a-Al2O3 (7.2 OH/nm²), H2 adsorbed on a full inhibitor layer of (dimethylamino)trimethylsilane (bound by SiMe3(NMe2) + H* → SiC3H9* + C2H7N; 2.7 per nm²), 1.11 nm² supercell, gas pressure 10 Pa by transition-state theory on rev-vdW-DF2//r2SCAN+rVV10 (remark: r2SCAN+rVV10 missed its lab check on layers' densities and losses; one patch of a glass that a learned potential made; the slab has a lower form) => log10 of the equilibrium site occupancy (fraction of sites) by the intact molecule at 250 °C, neglecting reactions -7.0